Calculated properties

Compound; System; Functional; Highest occupied eigenvalue aligned to the electrostatic vacuum potential on the atom's side [eV]; Bottom empty electronic level, measured from the vacuum level on the side where the atom sits [eV]
one Nb atom on a free-standing 1H-WS2 sheet missing one complete WS_6 trigonal prism; relaxed adsorbed position, 74 atoms per periodic cell of the sheet; r²SCAN+rVV10; -5.72; -5.24
one Ta atom adsorbed on 2% biaxially tensile-strained free-standing monolayer h-BN with a single B vacancy; relaxed adsorbed position, 71 atoms per periodic cell of the sheet; r²SCAN+rVV10; -3.21; -2.54
single Re atom on freestanding 1T-HfSe2 monolayer with two Se vacancies at nearest sites on opposite faces; relaxed adsorbed position, 46 atoms per periodic cell of the sheet; HSE06+rVV10 on r²SCAN+rVV10 geometries; -5.76; -4.74
single Y adatom on suspended monolayer 1H (trigonal prismatic) MoS2 with one Mo site occupied by Re; relaxed adsorbed position, 81 atoms per periodic cell of the sheet; HSE06+rVV10 on r²SCAN+rVV10 geometries; -4.47; -3.54